Simulation summary

Compound & Symmetry & System & Theory & Remark & Result \\
\hline
rock-salt SnP & Fm-3m & +4.5% uniaxial strain along [001] & DFT (PBE) & - & D(E) averaged from about 0.2 eV below to about 0.2 eV above E_F 0.354 states/eV per atom; avg. Fermi velocity v_F 12.37 10⁵ m/s; energy relative to the unstrained structure 16.39 meV per atom; uniaxial normal stress (compression negative) 5.077 GPa \\
MoReS₄ & - & two-dimensional (2D) nanosheet & DFT-LDA & - & D(E) averaged from about 0.2 eV below to about 0.2 eV above E_F 0.499 states/eV per atom \\
ZrCo₂ & Fd3̄m, No. 227 & - & DFT (PBE) & - & D(E) averaged from about 0.2 eV below to about 0.2 eV above E_F 1.316 states/eV per atom \\
Pt4MgPb & P-6m2 & at 10 GPa & DFT-LDA & - & D(E) averaged from about 0.2 eV below to about 0.2 eV above E_F 0.349 states/eV per atom \\
ordered Ba₀.₅Sr₀.₅MoO₃ & P4/mmm, No. 123 & - & DFT (PBE) & doubtful & D(E) averaged from about 0.2 eV below to about 0.2 eV above E_F 0.384 states/eV per atom \\
RuIr & P6̄m2, No. 187 & -3% biaxial strain in the (0001) plane & r2SCAN+rVV10 & - & D(E) averaged from about 0.2 eV below to about 0.2 eV above E_F 0.864 states/eV per atom; avg. Fermi velocity v_F 6.103 10⁵ m/s; energy relative to the unstrained structure 68.05 meV per atom; ⟨σ_∥⟩ (tension positive) -28.05 GPa \\
LiLaRu₂O₆ & P4/mmm, No. 123 & at 20 GPa & DFT (PBE) & - & D(E) averaged from about 0.2 eV below to about 0.2 eV above E_F 0.650 states/eV per atom \\
TaSe₂ & P6₃/mmc, No. 194 & - & r2SCAN meta-GGA & - & D(E) averaged from about 0.2 eV below to about 0.2 eV above E_F 0.774 states/eV per atom \\